Calculated properties

formula	symmetry	system	functional	remark	result
magnesium lead bromide (MgPbBr4)	P2/m	nanosheet, 2 layers	HSE06+D3	-	average distance from each atom to its closest neighbor 2.755 Å; thickness excluding van der Waals radii 9.686 Å; avg. interlayer spacing 6.462 Å
Fr2N2Br(010)	C2/m	7.4 Å film	r2SCAN	-	work function φ 1.55 eV
intermetallic Ba4MgAg2	P63/mmc	neutral magnesium-on-silver antisite defect (Mg_Ag), 42-atom cell	r2SCAN	-	DOS near E_F (about ±0.4 eV) 0.924 states/eV per atom
Co2Se3	R-3c	(0001) surface, 7.7 Å film	r2SCAN	-	electron affinity 5.50 eV
ordered Cd0.125Zn0.875O	Pmm2	neutral oxygen vacancy (V_O) (site 2 of 5), 32-atom cell	GW (G0W0 from HSE06)	-	computed largest eigenvalue gap in the neighborhood of the Fermi level 2.273 eV; computed ε(lowest unoccupied) − ε(highest occupied) 2.273 eV
Mn2FePtNi2	P4mm	(110) surface, 5.8 Å film	HSE06	doubtful: the run may have ended in a false, metastable or unconverged electronic or spin state	work function φ 4.18 eV
magnesium vanadium chloride (MgV2Cl6)	C2/m	-	rVV10	not the ground state	compression modulus 28 GPa
intermetallic Ir3RhAl6	P3m1	neutral aluminum vacancy (V_Al) (site 5 of 6), 30-atom cell	r2SCAN	-	mean outward relaxation of the nearest neighbours around the defect -0.047 Å; largest displacement of a host atom 0.055 Å
vanadium tin sulfide (VSnS4)	P21/c	(001) surface plane, 6.2 Å film	HSE06	-	computed VBM–CBM gap 1.73 eV
intermetallic ScIrCoSn(110)	F-43m	4.4 Å film	PBEsol	doubtful	DOS near E_F (about ±0.2 eV) 0.492 states/eV per atom
titanium copper antimonide (TiCuSb)	I4/mmm	(001) surface plane, 20.1 Å film	r2SCAN	-	DOS near E_F (about ±0.2 eV) 0.629 states/eV per atom
GaSeF	Pnnm	nanosheet, 2 layers	MS-B86bl	-	valence band maximum below the vacuum level 7.68 eV
vanadium silicide (V3Si2)	P4/mbm	(100) surface plane, 12.6 Å film	optB86b-vdW	-	DOS near E_F (about ±0.2 eV) 0.843 states/eV per atom
Au5Cu4Ga2	C2/m	(001) surface, 9.6 Å film	r2SCAN	-	work function φ 4.67 eV
YZnGa3	-	(100) film, about 8 Å thick, with Al for the outermost Ga	HSE06	-	work function φ 4.28 eV
orthorhombic GdVO3(100)	-	8.4 Å film	rVV10+U+SOC	not the ground state	total magnetic moment per atom 1.66 μ_B/atom
Cd3S2Se	Immm	neutral oxygen interstitial defect (O_i), 30-atom cell	PBEsol	-	DOS near E_F (about ±0.4 eV) 0.057 states/eV per atom
sodium aluminum selenide (NaAlSe2)	I4/mcm	(100) surface plane, 7.5 Å film	r2SCAN	-	surface energy per unit area 0.17 J/m2
ordered Sn0.5Ge0.5Se0.75Te0.25	Pm	bismuth substitutional on tellurium (Bi_Te) (3-fold site), 1 in 4	HSE06	doubtful: it includes the strain energy of another functional's geometry	substitutional energy 1.50 eV
intermetallic Pd7Ni5	-	(100) thin film, about 11 Å thick, with Cu for the outermost Ni	HSE06	doubtful	work function φ 4.70 eV
intermetallic Fe3Co2Ni3	P4mm	-	EAM (force field)	-	compression modulus 151 GPa
tantalum aluminum nitride (TaAlN2)	P3m1	(11-20) surface plane, 9.3 Å film	PBEsol	-	average distance from each atom to its closest neighbor 1.892 Å; film thickness measured between the outermost atomic centers 7.949 Å; smallest interatomic separation 1.819 Å
CaMnOS(100)	Cmc21	5.6 Å film	HISS	not the ground state	total magnetic moment per atom 1.25 μ_B/atom
orthorhombic YPdAl	-	-	HSE06	-	DOS near E_F (about ±0.4 eV) 0.390 states/eV per atom